Calculated properties

isolated slab with 10 metal-atom layers built from bulk ferroelectric Pca21 Hf0.5Zr0.5O2 in the (101) orientation, [001] polar axis, Hf and Zr on alternating atomic planes, pristine surfaces by r2SCAN+rVV10 (remark: not checked against measurements) → avg. bond length (cation layer no. 7 from the +P surface) 2.123 Å, avg. bond length (cation layer no. 8 from the +P surface) 2.131 Å, avg. bond length (cation layer no. 9 from the +P surface) 2.107 Å, avg. bond length (cation layer no. 10 from the +P surface) 2.060 Å
isolated slab with 8 metal-atom layers built from bulk ferroelectric Pca21 HfO2 in the (001) orientation, c is the polar axis, no adsorbates, in-plane lattice allowed to relax, areas and surface polarity labels refer to the as-cut slab by r2SCAN+rVV10 (remark: not checked against measurements; the film left that phase as it relaxed, and what it became depends on the search) → avg. bond length (cation layer no. 7 from the +P surface) 2.108 Å, avg. bond length (cation layer no. 8 from the +P surface) 2.048 Å
isolated slab with 12 metal-atom layers built from bulk ferroelectric Pca21 ZrO2 in the (001) orientation, polar axis: c, adsorbates: none, face labels: as-cut polarization by r2SCAN+rVV10 (remark: not checked against measurements; the film left that phase as it relaxed, and what it became depends on the search) → avg. bond length (cation layer no. 7 from the +P surface) 2.128 Å, avg. bond length (cation layer no. 8 from the +P surface) 2.128 Å, avg. bond length (cation layer no. 9 from the +P surface) 2.128 Å, avg. bond length (cation layer no. 10 from the +P surface) 2.129 Å, avg. bond length (cation layer no. 11 from the +P surface) 2.124 Å, avg. bond length (cation layer no. 12 from the +P surface) 2.082 Å